crystal, symmetry, theory, remark, enthalpy of formation [eV atom⁻¹]
ScZrMnCo, P4mm, LDA, doubtful: it includes the strain energy of another functional's geometry, -0.17
NaBeAs, P63/mmc, PBE, -, -0.39
PtLi3Sn4, P2/m, rVV10, doubtful: it includes the strain energy of another functional's geometry, -0.26
Ag3Ni3Sn2, R3m, PBEsol, -, 0.09